First-principles data

We ran r²SCAN+rVV10 with HSE06 band edges on hexagonal Cd(0001) on a monoclinic PbTi3O7(001) substrate (remark: this method failed a lab check: a barrier's change between two metals on one substrate) and found that its electron injection barrier is 0.650 eV and its hole injection barrier is 2.64 eV.
We ran r²SCAN+rVV10 with HSE06 band edges on I4/mcm W5Si3(110) on C2/m SrBi2O4(100) (remark: this method failed a lab check: a barrier's change between two metals on one substrate) and found that its electron injection barrier is 0.589 eV and its hole injection barrier is 2.94 eV.